{"formula": "monoclinic Li4Ni3Sn3Nb2O16", "sg": "Cm, monoclinic", "xc": "r2SCAN+U", "ΔHf [eV per atom]": -2.14}
{"formula": "monoclinic Zn2Ti2O5", "sg": "Pm, monoclinic", "xc": "r2SCAN+U", "ρ_calc [g/cm³]": 4.94, "E_hull (compound itself excluded from the hull) [meV per atom]": 56, "electronic density of states at the Fermi level N(EF) [per eV per atom]": 0.05}
{"formula": "trigonal CuMgCrTe3", "sg": "P3m1, trigonal", "xc": "r2SCAN+rVV10", "ρ_calc [g/cm³]": 6.04, "E_hull (compound itself excluded from the hull) [meV per atom]": 80, "cohesive energy [eV per atom]": 3.36, "electronic density of states at the Fermi level N(EF) [per eV per atom]": 0.18}
{"formula": "tetragonal BaVSe4", "sg": "P4/nbm, tetragonal", "xc": "r2SCAN", "ΔHf [eV per atom]": -1.11}
{"formula": "Ba2HfNbTe6", "sg": "P4/mmm", "xc": "r2SCAN", "largest atomic magnetic moment [μB]": 0.68, "volume magnetization μ0M [T]": 0.00, "modulus of the electron spin polarization P(EF) [%]": 0.00, "energy by which FM order is favored over the best competing order [meV per magnetic atom]": -25}
{"formula": "triclinic SbAsS3", "sg": "P-1, triclinic", "xc": "r2SCAN", "O2 mass uptake (step 1) [%]": 16.4}
{"formula": "Cs2Ba3Bi4", "sg": "Pnma", "xc": "r2SCAN+rVV10", "shear elastic modulus [GPa]": 12, "Young's modulus (Y) [GPa]": 31}
{"formula": "tetragonal Mn2CuAl(001)", "sg": "P4/mmm, tetragonal", "xc": "r2SCAN", "surface energy per unit area [J m⁻²]": 1.90}
{"formula": "monoclinic Ge2O(BO3)2", "sg": "C2, monoclinic", "xc": "r2SCAN", "magnetization M [Bohr magnetons per atom]": 0.00}
{"formula": "monoclinic Be3Al6GeSi2N12", "sg": "Pc, monoclinic", "xc": "r2SCAN", "average volume per atom [Å³/atom]": 9.5}
{"formula": "tetragonal Ti3Mn2H2", "sg": "I4/mmm, tetragonal", "case": "double counting: fixed, bands: r2scan, kelvin: 600", "xc": "r2SCAN+DMFT at 600 K with a fixed double counting, paramagnetic", "DMFT bandgap Eg in the PM phase [eV]": 0.0, "effective mass enhancement from dynamical mean-field theory": 1.26, "Sommerfeld constant per formula unit calculated within DMFT [mJ/(mol K²)]": 15.6, "maximum single-axis long-lived local moment of the paramagnetic phase from DMFT [μB]": 0.29, "largest equal-time local moment ⟨m_z²⟩^(1/2) from dynamical mean-field theory (DMFT) [μB]": 1.81}
{"formula": "monoclinic YFeScCrN4", "sg": "P21/m, monoclinic", "xc": "r2SCAN", "ρ_calc [g/cm³]": 5.65, "E_hull (compound itself excluded from the hull) [meV per atom]": 31, "cohesive energy [eV per atom]": 5.70}
{"formula": "cubic Rb2PbLa6SnTe6", "sg": "Fm-3m, cubic", "xc": "r2SCAN+rVV10", "magnetization M [Bohr magnetons per atom]": 0.00}
{"formula": "monoclinic ZrB8", "sg": "Cm, monoclinic", "xc": "r2SCAN", "ΔHf [eV per atom]": -0.26}
{"formula": "orthorhombic Nb7B2", "sg": "Pmc21, orthorhombic", "xc": "r2SCAN", "ρ_calc [g/cm³]": 8.23, "E_hull (compound itself excluded from the hull) [meV per atom]": 25, "cohesive energy [eV per atom]": 6.75, "electronic density of states at the Fermi level N(EF) [per eV per atom]": 0.77}
{"formula": "half-Heusler LiMgAs", "xc": "HSE06", "magnetization M [Bohr magnetons per atom]": 0.00}
{"formula": "SiO2", "sg": "C2/m", "xc": "r2SCAN+rVV10", "theoretical Eg [eV]": 6.41, "experimental value": "SiO2 (amorphous, fused silica): band gap 9.0 eV (298 K)"}
{"formula": "hexagonal ScCuSi", "sg": "P-62m, hexagonal", "xc": "r2SCAN", "ΔHf [eV per atom]": -0.69}
{"formula": "cubic Fe4Rh3Ir9", "sg": "Pm-3n, cubic", "case": "along: 1 0 0", "xc": "r2SCAN", "theoretical tensile strength σ_max in the cubic [001] direction [GPa]": 39.3, "critical strain at the ideal tensile strength [%]": 20}
{"formula": "triclinic MgZr3O4N2", "sg": "P1, triclinic", "xc": "AFQMC on cohesion (with the RPA's size correction)", "AFQMC atomization energy per atom [eV per atom]": 6.90, "fraction of the cohesive energy due to electron correlation [%]": 34}
{"formula": "HgTaF6", "sg": "P-1", "xc": "HSE06", "theoretical Eg [eV]": 4.71}
{"formula": "monoclinic LuBiMn2Si2O10(100)", "sg": "C2, monoclinic", "xc": "r2SCAN", "VBM depth below vacuum [eV]": 6.04}
{"formula": "monoclinic La2NiO5", "sg": "C2/m, monoclinic", "xc": "r2SCAN+U", "ΔHf [eV per atom]": -2.64}
{"formula": "cubic Sr4ScV3O12", "sg": "Im-3m, cubic", "xc": "r2SCAN", "remark": "the magnetic order is undecided", "largest atomic magnetic moment [μB]": 0.58, "volume magnetization μ0M [T]": 0.00, "modulus of the electron spin polarization P(EF) [%]": 0.00, "energy by which FM order is favored over the best competing order [meV per magnetic atom]": -3}
{"formula": "orthorhombic In2GeTe4", "sg": "Cmc21, orthorhombic", "xc": "r2SCAN+rVV10", "average volume per atom [Å³/atom]": 34.7}
{"formula": "monoclinic Mg3InN3", "sg": "P21/c, monoclinic", "xc": "r2SCAN", "ρ_calc [g/cm³]": 4.07, "E_hull (compound itself excluded from the hull) [meV per atom]": 48, "cohesive energy [eV per atom]": 3.77}
{"formula": "PdGeS3", "sg": "C2/m", "xc": "HSE06 with spin-orbit coupling", "Eg,dir − Eg (HSE06+SOC) [eV]": 0.24, "SOC-induced band gap narrowing (HSE06) [eV]": 0.00}
{"formula": "monoclinic lanthanum nickel manganite (La2NiMnO6)", "sg": "Cc, monoclinic", "xc": "r2SCAN+U", "average volume per atom [Å³/atom]": 12.0}
{"formula": "triclinic BaV2O2F8", "sg": "P-1, triclinic", "xc": "G0W0@r2SCAN", "smallest direct energy gap from single-shot GW with r²SCAN orbitals and eigenvalues [eV]": 7.69, "smallest vertical gap minus band gap by single-shot GW on r2SCAN orbitals [eV]": 0.01}
{"formula": "hexagonal BaCeN2", "sg": "P63/mmc, hexagonal", "xc": "HSE06", "ΔHf [eV per atom]": -1.02}
{"formula": "monoclinic Mg2TaN3", "sg": "C2/m, monoclinic", "xc": "B3LYP", "average volume per atom [Å³/atom]": 10.6}
{"formula": "tetragonal Fe4Os", "sg": "I4/mmm, tetragonal", "xc": "r2SCAN", "shear elastic modulus [GPa]": 97, "Young's modulus (Y) [GPa]": 251}